{"compound": "4H-silicon carbide", "space_group": "P63mc, hexagonal", "system": "complex of a C monovacancy and a N-on-C substitution, h and k C sites, moment 0 μB for q = +3 and 1 μB for q = +2, metastable structure for q = +2", "method": "DD-r2SCAN", "remark": "the pair isn't bound at some charges; such values missed their lab check", "ΔE_rel at q = +3, initial geometry q = +2 [eV]": 0.62, "mean number of phonons emitted (Huang–Rhys factor) on relaxing in charge state +3 from the charge +2 geometry": 14, "effective vibrational energy ħΩ of the charge +3 state along the +3/+2 configuration coordinate [meV]": 40, "ΔE_rel at q = +2, initial geometry q = +3 [eV]": 0.57, "mean number of phonons emitted (Huang–Rhys factor) on relaxing in charge state +2 from the charge +3 geometry": 13, "effective vibrational energy ħΩ of the charge +2 state along the +3/+2 configuration coordinate [meV]": 40}
{"compound": "monoclinic hafnium dioxide", "system": "complex of a Zr-on-Hf substitution and a La-on-Hf substitution, total magnetic moment 3 μB for q = +2 and 2 μB for q = +1", "method": "HSE06", "remark": "from an extrapolated curve; such values missed their lab check", "ΔE_rel at q = +2, initial geometry q = +1 [eV]": 1.02, "mean number of phonons emitted (Huang–Rhys factor) on relaxing in charge state +2 from the charge +1 geometry": 33}
{"compound": "sapphire (aluminium oxide)", "system": "Ta-on-Al substitution, M_tot = 1 μ_B at q = -3, M_tot = 0 μ_B at q = -4, metastable state at q = -4", "method": "HISS", "remark": "one charge is never the lowest (negative U); such values missed their lab check", "ΔE_rel at q = -3, initial geometry q = -4 [eV]": 1.28, "mean number of phonons emitted (Huang–Rhys factor) on relaxing in charge state -3 from the charge -4 geometry": 25, "effective vibrational energy ħΩ of the charge -3 state along the -3/-4 configuration coordinate [meV]": 42, "ΔE_rel at q = -4, initial geometry q = -3 [eV]": 1.22, "mean number of phonons emitted (Huang–Rhys factor) on relaxing in charge state -4 from the charge -3 geometry": 24, "effective vibrational energy ħΩ of the charge -4 state along the -3/-4 configuration coordinate [meV]": 41}
{"compound": "silicon", "system": "complex of substitutional Ga and substitutional Al, total magnetic moment 0 μB for q = 0 and 1 μB for q = -1", "method": "DD-r2SCAN", "remark": "such values missed their lab check", "ΔE_rel at q = 0, initial geometry q = -1 [eV]": 0.16, "mean number of phonons emitted (Huang–Rhys factor) on relaxing in charge state 0 from the charge -1 geometry": 8.2, "effective vibrational energy ħΩ of the charge 0 state along the 0/-1 configuration coordinate [meV]": 19, "ΔE_rel at q = -1, initial geometry q = 0 [eV]": 0.26, "mean number of phonons emitted (Huang–Rhys factor) on relaxing in charge state -1 from the charge 0 geometry": 8.9, "effective vibrational energy ħΩ of the charge -1 state along the 0/-1 configuration coordinate [meV]": 29}
{"compound": "alpha-quartz SiO2", "space_group": "P3221", "system": "F on O's site next to a vacancy of O, net spin 0 μB at charge +1 and 1 μB at charge 0", "method": "DD-r2SCAN", "remark": "such values missed their lab check", "ΔE_rel at q = +1, initial geometry q = 0 [eV]": 2.23, "ΔE_rel at q = 0, initial geometry q = +1 [eV]": 2.60}